Calculated properties

Formula  Space group  Case  Functional  Remark  ⁹¹Zr Fermi contact term A_iso [MHz]
monoclinic ZrO2  P21/c  Ti on Zr's site, charge +2, spin 1, about C1 symmetry, nucleus: Zr with 7 O at 2.02 to 2.33 Å, 2.33 Å from the atom with the most spin  DD-PBE0 on HSE06 geometries  hardly checked against measurements for such a metal; a lower, rearranged state exists; the isotropic part is numerically unsure by about 3 MHz; the isotropic part lacks core polarization  7.90